Simulation summary

Compound  Symmetry  Method  Calculated band gap Eg [eV]  measured
RhAs  P4/nmm  HSE06 hybrid DFT  0.00  RhAs (B31, Pnma): band gap = 0 eV (a metal, no gap)
Rb6SnF12  R-3  HSE06 hybrid DFT  0.00  -
MgZnSe2  P-4m2  HSE06 hybrid DFT  2.94  -
C4H2KN5O6  P21/c  HSE06 hybrid DFT  2.86  -